Simulation summary

According to r²SCAN+rVV10, an O vacancy near the interface of SiO2 on polar GaN surfaces (3.0 Å into the amorphous SiO2 from interface 1, the Ga face, (0001), of GaN against SiO2, total charge 0, reaction: among the atoms of Si-Si + a free H atom, a step that breaks Ga-O and forms Si-H) (remark: one path at one site in one model; a more direct path may be much lower; a doubtful saddle; no saddle lies above both ends; not checked against measurements) has an energy of the transition state relative to the neutral site alone and a free H atom of -1.31 eV.